DFT results

Formula	System	Method	Remark	Smallest bond length d(Pt–Pt) [Å]	Largest bond length d(Pt–Pt) [Å]	Surface–adsorbate Pt–O bond length [Å]
clean Pt(111)	surface Pt atom (bonded to 9 Pt, and to O of the adsorbate; 0.1 Å above the adsorbate-free surface's top heavy atom) beside the adsorbed product of the step AlMe2(OiPr) → AlMe(OiPr)* + Me*, at a coverage of 0.94/nm²	r2SCAN+rVV10	the program warned about the relaxation's electronic state; the product may have lower forms	2.77	2.87	2.21